Q: What does BLYP give for Hg_Ga (4-fold site) in orthorhombic Ca2TaIr4Ga3 intermetallic [No. 21] (1 out of 9)?
A: The density of electronic states g(E) within roughly 0.4 eV on either side of the Fermi level is 0.510 states/eV per atom.